Computed values

According to r²SCAN+rVV10, La2 O4 Zn1 (space group Cmce, no. 64) has a mean atomic volume of 13.9 Å^3/atom.
According to r²SCAN+rVV10, Be2 Hg1 S3 (space group Fdd2, no. 43) has a mean atomic volume of 17.4 Å^3/atom.
At the r2SCAN level, BaAg2Te2 (space group Pnma) shows a density ρ of 6.65 g/cm3, a signed distance to the hull of all other phases (positive above) of -20 meV/atom and a cohesive energy of 3.39 eV per atom.
According to r2SCAN, In1 S1 Zr3 (space group Cmcm, no. 63) has a modulus of rigidity of 51 GPa and a Young's modulus E of 134 GPa.